compound  system  functional  remark  result
non-crystalline In-Zn oxide of metal composition In:Zn = 1:5  Zn atom (bonded to 4 O; 3.39 Å from the defect) at an O vacancy holding one H (charge +1; as H on metal; the missing O was bonded to 4 Zn; nearest metals Zn at 1.9 Å, Zn at 2.0 Å, Zn at 2.0 Å, Zn at 2.6 Å and In at 3.0 Å)  LAK on r²SCAN geometries  such values missed their lab check; a learned potential made the glass  ⁶⁷Zn quadrupolar coupling constant C_Q 19.1 MHz
non-crystalline Ga-Zn oxide of metal composition Ga:Zn = 1:5  Zn atom (neighbours O at 1.89, 1.92 and 1.97 Å; nearest metal Zn at 2.82 Å; 2.06 Å from the defect) at an O vacancy (charge +2; the missing O was bonded to 4 Zn; nearest metals Zn at 2.1 Å, Zn at 2.4 Å, Zn at 2.6 Å, Zn at 3.0 Å and Ga at 3.2 Å)  r2SCAN  such values missed their lab check; a learned potential made the glass; includes a lasting rearrangement of the glass  ⁶⁷Zn quadrupolar coupling constant C_Q 50.7 MHz; electric-field-gradient (EFG) asymmetry η 0.21
amorphous multicomponent oxide with In, Ga and Zn cations in a mole ratio of 3:1:2  Zn atom (bonded to 5 O; to 4 O without the defect; 2.78 Å from the defect) at interstitial H (charge -1; as a hydroxyl; nearest metals Ga at 2.6 Å, In at 2.7 Å, In at 2.7 Å, Zn at 2.8 Å and Zn at 2.8 Å)  r2SCAN  such values missed their lab check; a learned potential made the glass; metals trap two of the electrons, and in HSE06 such forms are almost never as stable as charge +1; includes a lasting rearrangement of the glass  ⁶⁷Zn quadrupolar coupling constant C_Q 10.6 MHz; electric-field-gradient (EFG) asymmetry η 0.83
non-crystalline In-Zn oxide of metal composition In:Zn = 1:2  Zn atom (bonded to 5 O at 1.95 to 2.46 Å), non-defective cell, melt-quench realization 3  HSE06 on r²SCAN geometries  such values missed their lab check; a learned potential made the glass  ⁶⁷Zn quadrupolar coupling constant C_Q 29.4 MHz
amorphous Ga-Zn oxide (Ga:Zn = 1:2)  Zn atom (bonded to 3 O; to 4 O without the defect; 1.89 Å from the defect) at an O vacancy holding one H (charge -1; as H on metal; the missing O was bonded to 1 Ga and 3 Zn; nearest metals Zn at 1.8 Å, Zn at 1.9 Å, Zn at 1.9 Å, Ga at 2.3 Å and Zn at 3.2 Å)  r2SCAN  such values missed their lab check; a learned potential made the glass; metals trap two of the electrons, and in HSE06 such forms are almost never as stable as charge +1  ⁶⁷Zn quadrupolar coupling constant C_Q 14.9 MHz; electric-field-gradient (EFG) asymmetry η 0.49
amorphous multicomponent oxide with In, Ga and Zn cations in a mole ratio of 1:3:6  Zn atom (bonded to 4 O at 1.96 to 2.07 Å), non-defective cell, melt-quench realization 6  r2SCAN  such values missed their lab check; a learned potential made the glass; the sign means little, as η is near 1  ⁶⁷Zn quadrupolar coupling constant C_Q 16.7 MHz; electric-field-gradient (EFG) asymmetry η 0.98
non-crystalline Ga-Zn oxide of metal composition Ga:Zn = 2:1  Zn atom (bonded to 4 O; 3.46 Å from the defect) at interstitial H (charge -1; as a hydroxyl; nearest metals Zn at 2.3 Å, Ga at 2.5 Å, Ga at 3.1 Å, Zn at 3.4 Å and Ga at 3.4 Å)  r2SCAN  such values missed their lab check; a learned potential made the glass; metals trap two of the electrons  ⁶⁷Zn quadrupolar coupling constant C_Q 12.5 MHz; electric-field-gradient (EFG) asymmetry η 0.71
amorphous multicomponent oxide with In, Ga and Zn cations in a mole ratio of 2:1:3  Zn atom (bonded to 4 O; 1.91 Å from the defect) at an O vacancy (charge 0; the missing O was bonded to 2 In and 2 Zn; nearest metals Zn at 1.4 Å, In at 1.8 Å, Zn at 1.9 Å, In at 2.5 Å and In at 3.5 Å)  HSE06 on r²SCAN geometries  such values missed their lab check; a learned potential made the glass  ⁶⁷Zn quadrupolar coupling constant C_Q -6.2 MHz
amorphous multicomponent oxide with In, Ga and Zn cations in a mole ratio of 5:1:6  Zn atom (neighbours O at 1.93, 1.95 and 1.96 Å; H at 1.73 Å; nearest metal Zn at 3.00 Å; 1.73 Å from the defect) at an O vacancy holding one H (charge -1; as H on metal; the missing O was bonded to 2 In and 2 Zn; nearest metals Zn at 2.0 Å, In at 2.0 Å, Zn at 2.2 Å, In at 2.4 Å and Zn at 3.1 Å)  HSE06 on r²SCAN geometries  such values missed their lab check; a learned potential made the glass; it may ionize in a larger cell; metals trap two of the electrons, and in HSE06 such forms are almost never as stable as charge +1  ⁶⁷Zn quadrupolar coupling constant C_Q 20.1 MHz; electric-field-gradient (EFG) asymmetry η 0.10
amorphous multicomponent oxide with In, Ga and Zn cations in a mole ratio of 1:1:4  Zn atom (bonded to 4 O at 1.92 to 2.06 Å), non-defective cell, melt-quench realization 6  r2SCAN  such values missed their lab check; a learned potential made the glass  ⁶⁷Zn quadrupolar coupling constant C_Q 17.9 MHz; electric-field-gradient (EFG) asymmetry η 0.70
amorphous multicomponent oxide with In, Ga and Zn cations in a mole ratio of 1:1:2  Zn atom (bonded to 4 O; 2.52 Å from the defect) at an O vacancy holding two H (charge +2; as one H on metal and a hydroxyl; the missing O was bonded to 2 In and 2 Zn; nearest metals Zn at 1.9 Å, In at 2.2 Å, In at 2.5 Å, Zn at 2.6 Å and Ga at 3.3 Å)  LAK on r²SCAN geometries  such values missed their lab check; a learned potential made the glass  ⁶⁷Zn quadrupolar coupling constant C_Q 19.4 MHz
amorphous multicomponent oxide with In, Ga and Zn cations in a mole ratio of 5:1:3  Zn atom (bonded to 3 O; to 5 O without the defect; 3.36 Å from the defect) at interstitial H (charge -1; as H on metal; nearest metals In at 1.8 Å, In at 1.9 Å, Zn at 2.8 Å, Ga at 2.9 Å and Zn at 3.2 Å)  r2SCAN  such values missed their lab check; a learned potential made the glass; usually not the lowest form at this charge  ⁶⁷Zn quadrupolar coupling constant C_Q 43.8 MHz; electric-field-gradient (EFG) asymmetry η 0.63
amorphous In-Zn oxide (In:Zn = 1:1)  Zn atom (bonded to 4 O; to 5 O without the defect; 2.55 Å from the defect) at an O vacancy holding one H (charge +1; as H on metal; the missing O was bonded to 2 In and 2 Zn; nearest metals Zn at 1.9 Å, In at 2.1 Å, Zn at 2.6 Å, In at 3.0 Å and In at 3.6 Å)  HSE06 on r²SCAN geometries  such values missed their lab check; a learned potential made the glass  ⁶⁷Zn quadrupolar coupling constant C_Q 20.5 MHz
amorphous multicomponent oxide with In, Ga and Zn cations in a mole ratio of 2:1:2  Zn atom (bonded to 5 O; 3.67 Å from the defect) at an O vacancy (charge +2; the missing O was bonded to 2 In, 1 Ga and 1 Zn; nearest metals Zn at 2.0 Å, Ga at 2.5 Å, In at 2.6 Å, In at 2.7 Å and Ga at 2.8 Å)  HSE06 on r²SCAN geometries  such values missed their lab check; a learned potential made the glass  ⁶⁷Zn quadrupolar coupling constant C_Q 22.1 MHz
non-crystalline In-Zn oxide of metal composition In:Zn = 2:1  Zn atom (bonded to 5 O at 1.92 to 2.34 Å), non-defective cell, melt-quench realization 4  r2SCAN  such values missed their lab check; a learned potential made the glass  ⁶⁷Zn quadrupolar coupling constant C_Q -18.6 MHz; electric-field-gradient (EFG) asymmetry η 0.22
amorphous multicomponent oxide with In, Ga and Zn cations in a mole ratio of 3:1:1  Zn atom (bonded to 4 O; 2.40 Å from the defect) at interstitial H (charge +1; as a hydroxyl; nearest metals Zn at 2.4 Å, In at 2.6 Å, In at 2.7 Å, In at 2.8 Å and In at 3.4 Å)  r2SCAN  such values missed their lab check; a learned potential made the glass; the sign means little, as η is near 1  ⁶⁷Zn quadrupolar coupling constant C_Q -13.0 MHz; electric-field-gradient (EFG) asymmetry η 0.96
amorphous multicomponent oxide with In, Ga and Zn cations in a mole ratio of 4:1:1  Zn atom (bonded to 4 O and 1 H; to 4 O without the defect; 1.84 Å from the defect) at interstitial H (charge -1; as H on metal; nearest metals Ga at 1.6 Å, Zn at 1.8 Å, In at 2.5 Å, Zn at 2.7 Å and Ga at 3.1 Å)  HSE06 on r²SCAN geometries  such values missed their lab check; a learned potential made the glass; usually not the lowest form at this charge; includes a lasting rearrangement of the glass  ⁶⁷Zn quadrupolar coupling constant C_Q -18.5 MHz
non-crystalline In-Zn oxide of metal composition In:Zn = 1:3  Zn atom (bonded to 4 O at 1.98 to 2.05 Å) (the higher in coupling of 2 such), non-defective cell, melt-quench realization 7  HSE06 on r²SCAN geometries  such values missed their lab check; a learned potential made the glass  ⁶⁷Zn quadrupolar coupling constant C_Q 29.4 MHz
amorphous Ga-Zn oxide (Ga:Zn = 1:1)  Zn atom (neighbours O at 1.96, 2.04 and 2.35 Å; H at 1.60 Å; nearest metal Ga at 2.64 Å; 1.6 Å from the defect) at an O vacancy with one H 2.2 Å away (charge -1; as H on metal; the missing O was bonded to 1 Ga and 3 Zn; the metals nearest to the vacant site are Ga at 1.5 Å, Zn at 1.7 Å, Zn at 1.8 Å, Zn at 2.0 Å and Ga at 3.3 Å)  LAK on r²SCAN geometries  such values missed their lab check; a learned potential made the glass; metals trap two of the electrons  ⁶⁷Zn quadrupolar coupling constant C_Q -27.9 MHz; electric-field-gradient (EFG) asymmetry η 0.71
amorphous multicomponent oxide with In, Ga and Zn cations in a mole ratio of 3:2:1  Zn atom (neighbours O at 1.94, 1.99, 2.08 and 2.17 Å; H at 1.85 Å; nearest metal In at 3.08 Å; 1.85 Å from the defect) at interstitial H (charge -1; as H on metal; nearest metals Zn at 1.8 Å, In at 1.9 Å, Ga at 2.6 Å, Ga at 3.0 Å and In at 3.0 Å)  HSE06 on r²SCAN geometries  such values missed their lab check; a learned potential made the glass; usually not the lowest form at this charge; the sign means little, as η is near 1  ⁶⁷Zn quadrupolar coupling constant C_Q -19.9 MHz; electric-field-gradient (EFG) asymmetry η 0.91
amorphous In-Ga-Zn oxide (In:Ga:Zn = 1:3:2)  Zn atom (bonded to 4 O and 1 H; to 4 O without the defect; 1.96 Å from the defect) at an O vacancy holding one H (charge -1; as H on metal; the missing O was bonded to 2 Ga and 2 Zn; nearest metals Ga at 1.8 Å, Zn at 2.2 Å, Ga at 2.4 Å, Zn at 3.3 Å and Ga at 3.6 Å)  HSE06 on r²SCAN geometries  such values missed their lab check; a learned potential made the glass; metals trap two of the electrons, and in HSE06 such forms are almost never as stable as charge +1  ⁶⁷Zn quadrupolar coupling constant C_Q 39.8 MHz